Computed values

HSE06 on r2SCAN geometries predicts that a Ga atom (bonded to 4 O; 3.36 Å from the defect) at interstitial H (charge +1; as a hydroxyl; nearest metals Zn at 2.6 Å, In at 2.6 Å, In at 2.7 Å, Ga at 3.4 Å and Ga at 3.4 Å) in amorphous InGaZnO₄ quenched at 270 K/ps (remark: such values missed their lab check; a learned potential made the glass; the sign means little, as η is near 1) has a quadrupole coupling C_Q of ⁷¹Ga of 13.3 MHz.